1. methylated a-SiO₂ (SiOCH model) with 2.8 Si-CH₃ and 1.4 OH per nm², reaction BuSH → SBu* + H* (by S-H scission, opening one of the surface's Si-O bonds; BuSH = butanethiol), 10 Pa gas pressure, 1.45 nm² cell: transition-state theory on r²SCAN+rVV10 (remark: this method missed its lab check on sticking probabilities; one patch of a glass that a learned potential made; the slab may have a lower form) Arrhenius activation energy for reaction from the adsorbed state (250 °C) 1.39 eV, log10 A (s⁻¹), reaction from the adsorbed state, 250 °C 11.6, log k (base 10, k in s⁻¹) for the surface reaction from the adsorbed state at 250 °C -1.7, log10(k_rev/s⁻¹) at 250 °C 3.3, log10(r_fwd / s⁻¹) per site at 250 °C, reverse reaction neglected -8.1